Computed values

When CaTe2O5 (P21/c, #14) is calculated with r2SCAN+D3, the calculated Eg (direct) is 3.89 eV.

We ran r2SCAN+D4 on lacunar spinel V4GaS8 (F-43m, #216) and found that its E_f is -1.16 eV atom⁻¹.

When barium nickel tantalate (P-3m1, #164) is calculated with PBE0, the E_f is -2.96 eV atom⁻¹.

We ran HSE on orthorhombic yttrium orthoferrite (using r2SCAN+D4 cell and atomic positions) (remark: on the structure from r²SCAN+D4, of the electrons alone, at long wavelengths) and found that its n is 2.23 and its optical anisotropy Δn is 0.0499. In the lab, YFeO3 (Pnma) shows a size of the birefringence of 0.034 (single crystal, n_a - n_b, light along c, wavelengths 1100-1800 nm; later compensator data somewhat smaller, polarization rotation spectrum).